Computed values

Crystal, Symmetry, Case, Functional, Result
FeCoPd, "P3m1, trigonal", "uniaxial strain ∥ [0001]: +2%, transverse dimensions constant", PBEsol, "density of states within about 0.2 eV of the Fermi level 1.233 states/eV per atom; mean Fermi velocity 2.394 10⁵ m/s; spin polarisation near the Fermi level -73.10 %; largest spin moment on one atom 2.715 μB; energy relative to the unstrained cell 4.882 meV/atom; uniaxial stress, positive in tension 6.180 GPa"
MnZnTe2, "R-3m, rhombohedral", -, PBEsol, density of states within about 0.2 eV of the Fermi level 0.512 states/eV per atom; mean Fermi velocity 4.879 10⁵ m/s; spin polarisation near the Fermi level -4.37 %; largest spin moment on one atom 3.601 μB